Calculated properties

Compound	Symmetry	Case	Functional	Remark	Result
ordered Sr₀.₅Ca₀.₅In₂O₄	F4̄3m	in the unit cell of SrCaSc₄O₈	r2SCAN	-	average nearest-neighbour interatomic distance 2.166 Å; avg. NN distance at the In site (6 neighbors) 2.161 Å
AlNaSbH	P6₃mc	in the unit cell of NaAlAsH	HSE06	-	average nearest-neighbour interatomic distance 2.051 Å; avg. NN distance at the Sb site (3 neighbors) 2.544 Å
Ga₂S₂Te	Cc	uniaxial strain ε = +1.5% along [100]	HSE06	doubtful: two programs disagree under PBEsol	average nearest-neighbour interatomic distance 2.321 Å; minimum first-shell distance around S 2.218 Å
RbMgSbCl6	P312	on the lattice of RbMgSbBr6	r2SCAN	-	average nearest-neighbour interatomic distance 2.712 Å; avg. NN distance at the Cl site (2 neighbors) 2.649 Å
InGaZnO4	R3m	+4.5% shear strain between [0001] and [11-20]	r2SCAN	-	average nearest-neighbour interatomic distance 1.985 Å; minimum first-shell distance around Zn 1.978 Å; maximum first-shell bond length around zinc 1.999 Å
Pb3GeSi6	R3m	on the lattice of Sn3GeSi6	r2SCAN	-	average nearest-neighbour interatomic distance 2.435 Å; avg. NN distance at the Pb site (4 neighbors) 2.593 Å
V₂MgS₆	C2/m	+3% biaxial strain parallel to (001), zero out-of-plane strain	r2SCAN	-	average nearest-neighbour interatomic distance 2.204 Å; minimum first-shell distance around S 2.070 Å; maximum first-shell bond length around sulfur 2.762 Å
Bi₂SnPd	Cmmm	in the unit cell of PdSnSb₂	r2SCAN	-	average nearest-neighbour interatomic distance 2.747 Å; avg. NN distance at the Bi site (7 neighbors) 3.018 Å
Hg7S2Se3Te2	R3m	on the lattice of Cd7S2Se3Te2	r2SCAN	-	average nearest-neighbour interatomic distance 2.635 Å; avg. NN distance at the Hg site (4 neighbors) 2.681 Å
SnTiNb₂S₈	P1̄	uniaxially strained by +3% along [001], zero transverse strain	r2SCAN+D3(BJ)	-	average nearest-neighbour interatomic distance 2.471 Å; minimum first-shell distance around S 2.449 Å; maximum first-shell bond length around sulfur 2.597 Å
Zn₂LaBaGe₂	P3̄m1	in the unit cell of BaLaZn₂Si₂	r2SCAN	-	average nearest-neighbour interatomic distance 2.772 Å; avg. NN distance at the Ge site (3 neighbors) 2.466 Å
VPb₂O₄	I4/mmm	in the unit cell of Ba₂VO₄	r2SCAN	-	average nearest-neighbour interatomic distance 2.130 Å; avg. NN distance at the Pb site (9 neighbors) 2.779 Å
Pd₃Zr	Pm3̄m	in the unit cell of TiPd₃	r2SCAN	-	average nearest-neighbour interatomic distance 2.753 Å; avg. NN distance at the Zr site (12 neighbors) 2.753 Å
alpha-Bi₂SeO₅	Aem2	+1.6% biaxial strain parallel to (100), zero out-of-plane strain	r2SCAN+D3(BJ)	-	average nearest-neighbour interatomic distance 1.930 Å; minimum first-shell distance around O 1.695 Å; maximum first-shell bond length around oxygen 2.468 Å
Tl₂SrBa₂AsP₃	Cm	in the unit cell of Ba₂SrIn₂AsP₃	r2SCAN	-	average nearest-neighbour interatomic distance 2.832 Å; avg. NN distance at the Tl site (4 neighbors) 2.722 Å
Pb₃Mg₂	R3̄m	sheared by +2.4% between the [0001] and [112̄0] axes	PBEsol	-	average nearest-neighbour interatomic distance 3.170 Å; minimum first-shell distance around Pb 3.155 Å; maximum first-shell bond length around lead 3.663 Å
ZnAg₂Au	I4/mmm	in the unit cell of AuCu₂Zn	r2SCAN	-	average nearest-neighbour interatomic distance 2.676 Å; avg. NN distance at the Ag site (12 neighbors) 2.677 Å
bismuth oxysulfide	Pnnm	uniaxially strained by +1% along [001], zero transverse strain	HSE06	-	average nearest-neighbour interatomic distance 2.345 Å; minimum first-shell distance around S 2.982 Å; maximum first-shell bond length around sulfur 3.913 Å
TeSe3O8	Ama2	-3% uniaxial strain along [010], other dimensions held	r2SCAN+D3(BJ)	-	average nearest-neighbour interatomic distance 1.719 Å; minimum first-shell distance around Se 1.638 Å; maximum first-shell bond length around selenium 1.810 Å
SnCuHf	F4̄3m	in the unit cell of HfIrSn	r2SCAN	-	average nearest-neighbour interatomic distance 2.742 Å; avg. NN distance at the Cu site (8 neighbors) 2.742 Å
InPdPt	C2/m	sheared by +3.6% between the [010] and [001] axes	r2SCAN	-	average nearest-neighbour interatomic distance 2.745 Å; minimum first-shell distance around Pd 2.723 Å; maximum first-shell bond length around palladium 3.086 Å
cerium oxyselenide	P3̄m1	in the unit cell of Yb₂O₂Se	PBEsol	-	average nearest-neighbour interatomic distance 2.377 Å; avg. NN distance at the Ce site (4 neighbors) 2.271 Å
Sn₃NiBa	I4mm	in the unit cell of SrNiSn₃	r2SCAN	-	average nearest-neighbour interatomic distance 2.729 Å; avg. NN distance at the Ba site (17 neighbors) 3.619 Å
gallium nitride	R3m	+1.6% biaxial strain parallel to (0001), zero out-of-plane strain	r2SCAN	-	average nearest-neighbour interatomic distance 1.961 Å; minimum first-shell distance around Ga 1.960 Å; maximum first-shell bond length around gallium 1.972 Å